Computed values

DFT-PBEsol gives the band of the skeletal bend at C bonded to O and Ru (mixed with the skeletal bend at Ru bonded to seven C and O; skeletal bend at CH bonded to two C and Ru; the highest in wavenumber of 3 such; 2 modes per cell) at the reacting site before the step O-Ru(C5H5)(CO)2* + H2O → O-Ru(OH)(CO)2* + CpH (earlier: RuCpEt(CO)2 binds at O-H and loses Et as C2H6) on hydroxylated α-cristobalite SiO2(101) (single silanols, 4.9 OH/nm²) (cell area 1.6 nm²) (remark: such values missed their lab check in r2SCAN+rVV10) an intensity-weighted mean harmonic frequency of 570 cm^-1.
DFT-PBEsol gives the band of the bend of SiH bonded to three Si (8 modes per cell) at the reacting site after the step GeCl4(g) → GeCl3* + Cl* (at two bonded surface atoms (bare Si and bare Si)) on Si(110) with adsorbed H covering the rest of the surface (cell area 1.3 nm²) (remark: the product may have lower forms) an intensity-weighted mean harmonic frequency of 590 cm^-1.
rev-vdW-DF2 gives the band of the Ga-O stretch of OH bonded to Ga (the higher in wavenumber of 2 such; one mode per cell) at the reacting site after the step O-ZrCl3* + H2O → O-ZrCl2(OH)* + HCl (earlier: ZrCl4 binds at O-H and loses Cl as HCl) on amorphous InGaZnO4 with 6.9 OH per nm² (1.2 nm² cell) (remark: such values missed their lab check in r2SCAN+rVV10; one small patch, and a learned potential made the glass; other bonds also changed, which the equation doesn't show; the product may have lower forms) a vibrational frequency in the harmonic approximation of 645 cm^-1.
RPBE at r²SCAN's lattice predicts that the calcium–silicon complex (Ca_Y–Si_Y) in cubic yttrium oxide (charge +1, C1 symmetry, local vibrational mode: the highest of 4, mainly a stretch of O-Si) (remark: its lab check passed, but had no case like this) has a vibrational frequency in the harmonic approximation of 774 cm^-1.